First-principles data

r2SCAN+rVV10 gives the (111) surface of AgNdCl4 (No. 125) (remark: 4f levels left out) an E_vac − E_VBM of 6.89 eV.

DFT (r2SCAN) gives the (010) surface of Pt2SiP6 (P21/c) an E_vac − E_VBM of 5.37 eV.

r2SCAN+rVV10 predicts that the (001) surface of SnInF7 (No. 4) has an E_vac − E_VBM of 10.78 eV.

r2SCAN+rVV10 predicts that the (010) surface of Na2CdTe2 (Ibam) has an E_vac − E_VBM of 5.03 eV.

DFT (r2SCAN) predicts that the (010) surface of Zn3O3H4 (No. 44) has an E_vac − E_VBM of 6.85 eV.

DFT (r2SCAN) gives the (110) surface of ZnMg2F6 (No. 136) an E_vac − E_VBM of 8.78 eV.

DFT (r2SCAN) predicts that the (111) surface of antifluorite diberyllium carbide has an E_vac − E_VBM of 3.49 eV.

DFT (r2SCAN) gives the (101) surface of PdMgSe2 (No. 131) an E_vac − E_VBM of 5.46 eV.